First-principles data

formula; space group; system; functional; remark; result
amorphous Ga-Zn-O with Ga:Zn = 1:2; -; "O atom (bonded to 2 Ga and 2 Zn; 3.36 Å from the defect) at an O vacancy (charge +2; the missing O was bonded to 2 Ga and 2 Zn; nearest metals Zn at 1.6 Å, Zn at 2.1 Å, Ga at 2.4 Å, Ga at 2.9 Å and Zn at 3.1 Å)"; r²SCAN; "such values missed their lab check; a learned potential made the glass; includes a lasting rearrangement of the glass"; "quadrupole coupling C_Q of ¹⁷O -2.63 MHz; field-gradient asymmetry η 0.39"
diamond cubic elemental silicon; Fd3̄m, #227; Al at a substitutional site next to Al at a substitutional site, charge -1, spin 1/2, about D3d symmetry, nucleus: Si with 4 Si at 2.35 to 2.36 Å, 7.59 Å from the atom with the most spin, mean of 6 alike; r2SCAN on HSE06 geometries; the isotropic part lacks core polarization; "isotropic ²⁹Si hyperfine coupling a -3.69 MHz; axial ²⁹Si hyperfine coupling b (A∥ = a + 2b) -0.92 MHz"
the reaction SiHOC(CH3)(CHC(CH3)(O))* → acac* + SiH* on Mo(321); -; acac: acetylacetonate; RPBE//rev-vdW-DF2; "no saddle, as the path falls straight to the products; the top lies below the separated reactants or products"; energy of the proposed path's top above the adsorbed reactant -0.02 eV
Al on Ga's site with added F near the interface of amorphous Al2O3 on amorphous InGaZnO4; -; 6.3 Å into the amorphous InGaZnO4 from interface 1; HSE; "one site in one model; includes a wider rearrangement of the stack; not checked against measurements"; binding energy (positive if bound) relative to interstitial F 6.3 Å into the amorphous InGaZnO4 (Fermi level at the CBM of amorphous InGaZnO4) -0.36 eV
H solute atom in the Σ7 (321)/[1̄11] symmetric tilt GB in face-centred cubic Ir; -; solute coverage of one atom per 0.83 nm²; RPBE; only its sign in r2SCAN was checked against measurements; Rice-Wang change in the work of separation per solute atom (negative if embrittling) (solute at its most stable site on either fracture surface) -1.05 eV
symmetric Σ5 [001] tilt grain boundary on the (310) plane of CsCl-type NiAl containing Ti in place of Ni; -; GB solute coverage = 1.29 atoms nm⁻²; RPBE; not checked against measurements; segregation energy from the same sort of site in bulk NiAl (negative if bound) (most stable site) -1.42 eV
O vacancy near the amorphous HfO₂/amorphous In₃GaZn₂O₈ interface; -; z = 6.4 Å into a-In₃GaZn₂O₈ (z = 0 at interface 1), bonding neighbors: 1 Ga, 2 In, 1 Zn; TASK; "one site in one model; one charge is only metastable; the glass itself may hold the carrier; not converged with the cell's size; a lower structure may be missing; the same calculation in HSE06 missed its lab check"; transition level above valence band of amorphous In3GaZn2O8 (+2/+1) 2.71 eV
gas-phase addition Nb((CH3)3CN)(N(CH3)2)3 + H2 → NbH((CH3)3CNH)(N(CH3)2)3; -; -; ωB97X-D3(BJ); -; "Hirshfeld charge on the Nb in the first reactant 0.78 e; H-H distance (reacting bond in the second reactant) 0.76 Å; H-H Mayer bond order (reacting bond in the second reactant) 1.00"